Computed values

When a defect pair of a substitutional gallium impurity at the aluminum site and a vacancy on the oxygen sublattice in theta-Al$_{2}$O$_{3}$ in C2/m (charge +1, spin 1/2, on the Al site with 4 O at a mean 1.77 Å and the O site with 3 Al at a mean 1.83 Å, about Cs symmetry, nucleus: O with 3 Al at 1.76 to 1.83 Å, 3.34 Å from the atom with the most spin, mean of 2 alike) is calculated with r²SCAN on HSE06 geometries (remark: this charge is never the stable one), the C$_{Q}$(¹⁷O) is 4.16 MHz and the spin-up minus spin-down electron count in the atom's Voronoi cell is 0.021 electrons.